{"compound": "YPdPtSn", "space_group": "F-43m", "method": "r2SCAN meta-GGA", "energy of formation [eV per atom]": -0.93}
{"compound": "Al3Cu3Zr2Sc", "space_group": "Amm2", "method": "r2SCAN meta-GGA", "nearest neighbours (Cu–Al) [Å]": 2.52, "nearest neighbours (Sc–Cu) [Å]": 2.74, "nearest neighbours (Zr–Cu) [Å]": 2.76}
{"compound": "MoV4Se10", "space_group": "R3m", "method": "r²SCAN+rVV10", "bulk modulus [GPa]": 44}
{"compound": "Ga3Mn2Sc4C3", "space_group": "C2/c", "method": "r2SCAN meta-GGA", "net moment [μB per atom]": 0.00}
{"compound": "In3AgHf2", "space_group": "P4/mmm", "method": "r2SCAN meta-GGA", "states at the Fermi level [per eV per atom]": 0.47}
{"compound": "Ce3Cs2Br8", "space_group": "P-1", "method": "r²SCAN+U", "volume [Å³ per atom]": 41.4}
{"compound": "K4ICl3", "space_group": "Cmmm", "method": "r²SCAN+rVV10 shifted to the HSE06 gap", "onset of direct absorption at 1 per μm [eV]": 5.59, "computed onset above band gap [eV]": 0.36, "onset of direct absorption at 10 per μm [eV]": 6.64, "direct absorption at 589 nm [per μm]": 0.00, "efficiency of an ideal solar cell 0.5 μm thick by direct absorption [%]": 0.0}
{"compound": "TlVAsI6", "space_group": "P312", "method": "HSE06 hybrid DFT", "computed band gap [eV]": 2.26}